Calculated properties

| Formula | Symmetry | Case | Method | Density of states within about 0.4 eV of the Fermi level [states/eV per atom] |
|---|---|---|---|---|
| BaAgZn₂ | No. 160 | neutral missing Zn atom (site 1 of 2), 32 atoms/cell | r2SCAN meta-GGA | 0.570 |